YAgTe2 (space group P-3m1), temperature: 300, carriers: holes, doping: 19 / DFT (r2SCAN) / Fröhlich scattering fraction for holes in the impurity-free crystal at 300 K 95 % / hole POP scattering rate at 300 K (undoped crystal) 54.9 per ps / deformation potential E_def of the valence band 2.1 eV / electronic dielectric constant supplied to AMSET 11.2
sphalerite (zinc sulphide), temperature: 300, bands: hse06, carriers: holes, doping: 19 / AMSET (r2SCAN's bands fitted to HSE06's, with spin-orbit coupling) / Fröhlich scattering fraction for holes in the impurity-free crystal at 300 K 82 % / hole POP scattering rate at 300 K (undoped crystal) 60.8 per ps / Seebeck coefficient calculated with AMSET at 300 K and a hole concentration of 10¹⁹ cm⁻³ 359 uV/K